Calculated properties

r²SCAN + spin-orbit coupling gives holes in the valence band of Ba6Sc2W3O18 in R-3m a maximum PF/τ at 300 K of 23 ×10¹⁰ W/(m K² s), a maximum PF/τ at 600 K of 34 ×10¹⁰ W/(m K² s) and a maximum PF/τ at 900 K of 37 ×10¹⁰ W/(m K² s).
HSE06 gives the Ge 3d5/2 photoelectron line of SnGe3O8 in Immm a binding energy below the valence band edge of 28.81 eV.
r²SCAN+U predicts that SrMnGe2O6 in C2/c (at 300 K) has a lattice thermal conductivity (kL) of 4.5 W/(m K), a kL (no isotope scattering) of 4.6 W/(m K), a lattice thermal conductivity κL for 100 nm grains of 3.2 W/(m K), a thermal diffusivity due to phonons of 1.9 mm²/s, an isochoric volumetric heat capacity of 2.42 MJ/(m³ K) and a heat-capacity-weighted anharmonic phonon linewidth as a percentage of frequency of 2.0.
HSE06 predicts that holes in the valence band of TbPdAs in Pnma has a Seebeck coefficient at 900 K and a carrier concentration of 1e+18 cm⁻³ of -12 μV K⁻¹, a Seebeck coefficient at 900 K and a carrier concentration of 1e+19 cm⁻³ of -2 μV K⁻¹ and a Seebeck coefficient at 900 K and a carrier concentration of 1e+20 cm⁻³ of 60 μV K⁻¹.